Computed values

compound & space group & case & theory & modulus of elasticity in shear [GPa] & Young's modulus E [GPa] \\
\hline
ZrFe4P2 & P42/mnm & - & r2SCAN meta-GGA & 48 & 130 \\
Na3Li2Fe3Zr2Ti2O15 & P321 & - & r2SCAN meta-GGA & 44 & 116 \\
TiCoB4 & Cmmm & - & r2SCAN meta-GGA & 167 & 413 \\
Ti3Mn2CuO & Imm2 & - & r2SCAN meta-GGA & 94 & 227 \\
Mn$_{2}$NiGa & Fm-3m & - & r2SCAN meta-GGA & 56 & 145 \\
Ba$_{3}$MoTc$_{2}$O$_{9}$ & P6$_{3}$/mmc & - & r2SCAN meta-GGA & 74 & 189 \\
Fe$_{3}$Ga$_{5}$O$_{12}$ & P-6m2 & - & r2SCAN meta-GGA & 71 & 191 \\
CaBiO(PO$_{4}$) & P2$_{1}$/c & - & r2SCAN+rVV10 & 36 & 92 \\
Zr6Pb3C2O & P63/mcm & - & r2SCAN meta-GGA & 63 & 162 \\
TcCo$_{3}$ & P6$_{3}$/mmc & - & r2SCAN meta-GGA & 118 & 301 \\
Fe$_{3}$Ga$_{2}$Ge & P6/mmm & - & r2SCAN meta-GGA & 74 & 184 \\
HfMn$_{4}$ & I4/m & - & r2SCAN meta-GGA & 43 & 109 \\
NaNbO3 & P-1 & - & r2SCAN meta-GGA & 12 & 31 \\
SeO2 & Pbcm & no spin & r2SCAN+rVV10 & 21.1 & 51.7 \\
B$_{3}$O$_{3}$N & Cm & - & r2SCAN meta-GGA & 45 & 111 \\
Ni3Ir7 & C2/m & - & r2SCAN meta-GGA & 158 & 405 \\